According to DFT (r2SCAN), interstitial C paired with Ta substituting for Ru in Ru (P6_3/mmc) (supercell of 96 sites, pair distance 3.60 Å, 2 shared host neighbours, C with 6 neighbouring Ru) (remark: not checked against measurements) has an E_bind (> 0 attractive, < 0 repulsive) of 0.095 eV. According to binary-encounter-Bethe (BEB) theory on G0W0 levels//ωB97X-D3(BJ), gaseous Te(iPr)2 (name: diisopropyltellurium) (remark: this method missed its lab check) has a maximum total electron-impact ionization cross section of 24.1 Å². At the r²SCAN+rVV10 level, a surface Ta atom (bonded to H and 10 Ta; level with the adsorbate-free surface's top heavy atom; one of 2 alike) beside the adsorbed product of the step NH3 → NH2* + H* (NH3 dissociates at a bond to H) on bare Ta(110) surface (adsorbed at an areal density of 0.81/nm²) (remark: the product may have lower forms) shows a d(Ta–H) of 2.01 angstrom, a minimum bond distance r_min(Ta–Ta) of 2.76 angstrom and a d_max(Ta–Ta) of 3.32 angstrom. According to r²SCAN+rVV10, t-Hf0.5Zr0.5O2:Tm (P42/nmc) with 12.5% Tm on the cation sublattice and 3.12% charge-compensating V_O on the O sublattice (relaxed lattice parameters and positions (zero stress), one Hf14Zr14Tm4O62 SQS, no configurational averaging) (remark: the tetragonal cell is distorted, and is tetragonal only on average) has an average Born effective charge of Tm of 3.96 e, an average Born effective charge of Hf of 5.26 e, an average Born effective charge of Zr of 5.34 e and an average Born effective charge of O of -2.65 e. According to hybrid DFT (HSE06), a nearest-neighbor C_As–V_As pair in zinc blende GaAs (charge -1, spin 1/2, about C1 symmetry, nucleus: As with 4 Ga at 2.44 to 2.49 Å, 2.49 Å from the atom with the most spin) (remark: this charge is never the stable one; the isotropic part lacks core polarization; in a test radical the isotropic part was over 25% off the all-electron value) has a smallest-magnitude principal value of the ⁷⁵As hyperfine tensor of 102 MHz, an arsenic-75 hyperfine tensor eigenvalue with the middle absolute value of 107 MHz and a largest-magnitude principal value of the ⁷⁵As hyperfine tensor of 153 MHz. At the PBEsol on r²SCAN geometries level, vacancy-mediated migration of Mo in IrAl (Pm-3m) (substitutional on the Ir site, paired with V_Ir) (remark: the same calculation in r2SCAN missed its lab check; may not be converged with the cell's size; a structure wasn't relaxed in its final electronic state; an upper bound) shows an activation energy of diffusion at a fixed vacancy concentration of 5.14 eV. According to PBEsol on HSE06 geometries, the point defect Cr_Si in zinc blende SiC (3C polytype, charge 0, spin 1, about Td symmetry, nucleus: Si with 4 C at 1.88 to 1.89 Å, 3.09 Å from the atom with the most spin, mean of 12 alike) has a ∫(ρ↑ − ρ↓) dV over the atom's Voronoi cell of 0.011 electrons. According to DFT (r2SCAN), a Ga atom (bonded to 5 O; 3.88 Å from the defect) at an O vacancy holding one H (charge +1; as H on metal; the missing O was bonded to 3 Ga; nearest metals Ga at 1.6 Å, Ga at 2.8 Å, Ga at 3.0 Å, Ga at 3.1 Å and Ga at 3.3 Å) in Ga2O3 with an amorphous structure (remark: not checked against measurements; a learned potential made the glass; without the cell's charged background, about 0.2 eV higher per unit of positive charge; with the core hole its sign may differ) has an initial-state chemical shift of the Ga 1s binding energy from its mean in the defect-free film of 0.42 eV and a change in the atom's initial-state Ga 1s binding energy on introducing the defect of 0.31 eV. At the LAK on r²SCAN geometries level, an O atom (bonded to 3 In; 2.45 Å from the defect) at interstitial H (charge -1; as a hydroxyl; nearest metals In at 2.6 Å, In at 2.7 Å, In at 3.2 Å, In at 3.2 Å and In at 3.4 Å) in a-In-Zn-O (cation ratio In:Zn = 1:1) (remark: such values missed their lab check; a learned potential made the glass; it may ionize in a larger cell; metals trap two of the electrons, and in HSE06 such forms are almost never as stable as charge +1) shows a ¹⁷O quadrupolar coupling constant C_Q of -3.13 MHz. According to r²SCAN on HSE06 geometries, a nearest-neighbor F_O–Mg_Al pair in θ-Al2O3 (charge +1, spin 1/2, on the O site with 3 Al at a mean 1.83 Å and the Al site with 6 O at a mean 1.93 Å, about C1 symmetry, nucleus: O with 3 Al at 1.77 to 1.87 Å, 2.63 Å from the atom with the most spin) (remark: HSE06, which gave the structure, may spread the hole too far) has an electric quadrupole interaction constant eQV_zz/h of O-17 of 3.19 MHz and a ∫(ρ↑ − ρ↓) dV over the atom's Voronoi cell of 0.075 electrons. At the r²SCAN+rVV10 on rev-vdW-DF2 geometries level, an ordered monolayer of the amine C8H19N (R-NH2 → RNH2*, R = octyl) on uncoated θ-TaN(0001) whose outermost layer is Ta (Γ = 3.84 molecules nm⁻², 2/cell) (remark: this kind of calculation missed its lab check; such changes were mostly too negative) shows a coating-induced work function change of -2.72 eV. According to DFT-PBEsol, amorphous solid Mo36Si24O40 (melted and then quenched) (remark: its elements have begun to separate, so it may depend on the cell's size; a learned potential made the glass) has a Si-to-closest-Si separation (typ.) of 2.92 angstrom, a typical nearest-neighbor distance d_NN from Si sites to Mo atoms of 2.59 angstrom, a typical nearest-neighbor distance d_NN from Si sites to O atoms of 1.64 angstrom, a Mo-to-closest-Mo separation (typ.) of 2.53 angstrom, a typical nearest-neighbor distance d_NN from Mo sites to O atoms of 2.12 angstrom and an O-to-closest-O separation (typ.) of 2.57 angstrom.